Relaxed structures from a DFT study of the ligand transfer F* + Hhfac → hfac* + HF, which hands hfac to a top In atom (originally bonded to 6 F) on InF3(01-12)

They can include metastable forms and reference structures, such as a clean host or a free molecule. Learned potentials proposed many of the starting structures, and made any amorphous part.

A slab (C5F78H2In24O2), relaxed in r2SCAN+rVV10 with the first 24 atoms held:
111
Lattice="11.4597 0 0 5.7299 10.2496 0 0 0 30" pbc="T T F"
F 4.925 1.24 6.003
F 10.655 1.24 6.003
F 7.801 6.435 6
F 13.531 6.436 6
F 10.554 8.828 6.565
F 16.284 8.828 6.565
F 7.689 9.105 6.56
F 13.419 9.105 6.56
F 5.389 3.709 6.727
F 11.118 3.709 6.727
F 2.524 3.971 6.723
F 8.254 3.971 6.723
In 0.406 0.037 7.272
In 6.136 0.037 7.272
F 1.966 1.437 7.312
F 7.696 1.437 7.312
In 3.796 2.465 7.317
In 9.526 2.465 7.317
In 6.662 5.218 7.319
In 12.392 5.218 7.319
F 4.825 6.239 7.313
F 10.555 6.239 7.314
In 9 7.645 7.278
In 14.73 7.645 7.277
F 4.708 0.965 8.463
F 10.454 0.985 8.479
F 7.562 6.732 8.462
F 13.296 6.708 8.465
F 9.619 8.434 9.098
F 15.364 8.354 9.13
F 6.785 9.549 9.109
F 12.472 9.548 9.118
F 3.707 3.285 9.239
F 9.472 3.355 9.194
F 6.623 4.347 9.205
F 12.352 4.296 9.19
F 11.555 6.719 10.482
F 3.018 0.884 10.621
F 8.717 0.886 10.586
F 8.778 5.911 10.61
F 14.523 5.913 10.638
F 5.867 6.812 10.569
F 5.938 1.756 10.656
F 11.676 1.759 10.683
In 9.794 7.654 11.005
In 9.814 2.566 11.097
In 6.929 5.122 11.142
In 12.686 5.088 11.096
In 15.518 7.663 11.114
In 6.945 10.231 11.065
In 12.648 10.241 11.079
In 4.098 2.563 11.193
F 13.639 8.459 11.456
F 5.078 4.338 11.575
F 8.025 8.536 11.606
F 10.872 9.307 11.632
F 16.594 9.376 11.555
F 8.042 3.466 11.679
F 10.882 4.247 11.672
F 2.308 3.455 11.781
F 10.11 6.85 12.908
F 7.089 0.644 13.03
F 1.435 0.651 13.002
F 12.956 5.897 13.014
F 7.231 5.998 13.03
F 4.414 6.948 13.041
F 4.439 1.853 13.104
F 9.969 1.867 13.058
F 14.829 9.289 13.691
F 6.278 3.574 13.826
F 11.983 3.558 14.184
F 9.202 9.229 14.509
F 9.022 4.278 14.64
F 3.725 4.373 14.658
F 6.225 8.826 14.666
In 10.218 7.489 14.817
In 10.276 2.664 14.944
In 13.25 5.04 14.883
In 7.13 5.137 14.92
In 15.843 7.912 14.903
F 11.98 8.569 14.87
In 13.36 10.17 14.892
In 1.797 0.178 14.968
F 2.779 1.977 15.036
In 4.835 2.633 15.086
F 5.94 0.92 15.52
F 8.596 1.635 15.541
F 11.398 5.983 15.483
F 14.203 6.76 15.47
F 11.465 1.09 15.569
F 5.631 6.423 15.607
F 8.487 6.68 15.583
F 14.722 9.198 16.182
F 6.26 3.847 16.273
F 10.774 3.472 16.836
F 12.947 4.169 16.753
H 11.818 3.811 16.862
O 8.114 10.153 16.963
O 4.191 2.144 17.132
F 5.818 9.229 17.715
F 3.976 4.762 17.787
C 1.867 0.54 17.936
C 3.398 2.471 18.03
C 2.318 1.709 18.52
C 6.326 10.153 18.542
C 3.682 3.834 18.703
F 11.106 0.813 18.784
H 1.749 2.11 19.346
F 2.661 4.281 19.443
F 4.747 3.701 19.512
F 6.62 9.545 19.703

A slab (C5F78H2In24O2), relaxed in r2SCAN+rVV10 with the first 24 atoms held:
111
Lattice="11.4597 0 0 5.7299 10.2496 0 0 0 30" pbc="T T F"
F 4.925 1.24 6.003
F 10.655 1.24 6.003
F 7.801 6.435 6
F 13.531 6.436 6
F 10.554 8.828 6.565
F 16.284 8.828 6.565
F 7.689 9.105 6.56
F 13.419 9.105 6.56
F 5.389 3.709 6.727
F 11.118 3.709 6.727
F 2.524 3.971 6.723
F 8.254 3.971 6.723
In 0.406 0.037 7.272
In 6.136 0.037 7.272
F 1.966 1.437 7.312
F 7.696 1.437 7.312
In 3.796 2.465 7.317
In 9.526 2.465 7.317
In 6.662 5.218 7.319
In 12.392 5.218 7.319
F 4.825 6.239 7.313
F 10.555 6.239 7.314
In 9 7.645 7.278
In 14.73 7.645 7.277
F 4.723 0.989 8.478
F 10.473 1.007 8.488
F 7.56 6.721 8.462
F 13.279 6.725 8.459
F 9.616 8.38 9.129
F 15.357 8.374 9.124
F 6.768 9.583 9.135
F 12.482 9.578 9.128
F 3.722 3.34 9.199
F 9.44 3.344 9.194
F 6.604 4.323 9.194
F 12.355 4.293 9.18
F 5.848 6.791 10.534
F 11.574 6.76 10.518
F 2.994 0.881 10.581
F 8.733 0.866 10.61
F 8.762 5.939 10.642
F 14.522 5.909 10.593
F 5.961 1.764 10.684
F 11.673 1.753 10.755
In 4.095 2.553 11.102
In 9.806 2.57 11.101
In 6.919 5.114 11.111
In 12.679 5.096 11.085
In 9.805 7.657 11.085
In 15.51 7.653 11.09
In 6.946 10.231 11.118
In 12.661 10.237 11.106
F 13.643 8.454 11.469
F 5.082 4.295 11.597
F 10.815 4.316 11.552
F 8.004 8.525 11.619
F 16.608 9.341 11.583
F 10.851 9.369 11.608
F 2.322 3.444 11.685
F 8.031 3.464 11.663
F 4.298 1.78 13.039
F 7.187 5.904 13.027
F 13.021 5.855 12.997
F 4.39 6.825 12.982
F 10.153 6.938 13.007
F 1.475 0.637 13.089
F 7.103 0.661 13.072
F 9.896 1.881 13.074
F 12.011 3.435 13.695
F 14.884 9.208 13.68
F 6.36 3.468 13.764
F 9.168 9.22 14.295
F 12.109 8.594 14.7
F 6.136 8.714 14.681
F 3.446 3.953 14.772
In 13.045 4.856 14.827
In 4.916 2.47 14.898
In 10.503 2.646 14.912
In 7.158 5.037 14.914
In 4.315 7.713 14.853
In 13.48 10.149 14.9
F 9.038 4.102 14.954
In 10.263 7.601 14.962
In 7.547 10.233 15.026
F 11.374 5.943 15.384
F 8.414 6.618 15.414
F 11.572 1.006 15.542
F 14.218 6.44 15.471
F 6.099 0.94 15.64
F 3.247 1.41 15.614
F 8.884 1.493 15.599
F 5.588 6.255 15.58
F 11.937 3.607 16.169
F 6.063 3.725 16.199
F 14.721 8.981 16.177
F 10.136 8.196 16.901
O 7.663 9.342 16.998
H 9.193 7.516 17.602
F 1.528 1.618 17.867
O 8.674 6.836 18.222
C 7.284 9.525 18.174
F 11.084 0.643 18.26
C 0.934 0.641 18.546
C 7.86 7.303 19.088
C 7.301 8.56 19.193
F 7.021 5.16 19.54
F 1.067 0.9 19.854
C 7.522 6.243 20.141
H 6.78 8.794 20.108
F 8.627 5.883 20.804
F 6.627 6.678 21.034
